DFT results

Crystal & Symmetry & System & Functional & Remark & Result \\
\hline
copper zirconium sulfide (Cu4ZrS4) & I-42m, No. 121 & - & DFT-PBEsol & without LO-TO splitting & ω_max(Γ) 436 cm-1 \\
Hf3TiC2N2 & Pmm2, No. 25 & - & DFT-HSE06 & doubtful: it includes the strain energy of another functional's geometry & formation energy -1.46 eV/atom \\
GaAlS2Se & Cm, No. 8 & - & HSE12 & without LO-TO splitting & ω_max(Γ) 505 cm-1 \\
CaAg2SiS4 & I222, No. 23 & - & DFT-HSE06 & - & ρ_calc 3.974 g/cm³; mean nearest-neighbor separation 2.323 Å; lattice constant a 6.809 Å; b-axis lattice constant 7.121 Å; unit-cell parameter c 7.104 Å; average nearest-neighbor distance for sulfur atoms 2.129 Å \\
Li3NbSe3Te & R3m, No. 160 & - & PET-OMAD-S (machine-learned potential) & without LO-TO splitting & ω_max(Γ) 402 cm-1 \\
titanium aluminum carbide (TiAlC2) & P3m1, No. 156 & same cell size and shape as WAlC2 & DFT-r2SCAN & - & mean nearest-neighbor separation 2.005 Å; average of the 4 shortest interatomic distances from the Ti site 2.025 Å \\
barium gallium niobium oxide (Ba2GaNbO6) & Fm-3m, No. 225 & - & GW (G₀W₀@HSE06) & - & computed smallest valence-to-conduction band gap at the same k-point 5.295 eV \\
K3MgCuBiO6 & C2, No. 5 & - & DFT (LDA) & doubtful: it includes the strain energy of another functional's geometry & formation energy -1.50 eV/atom \\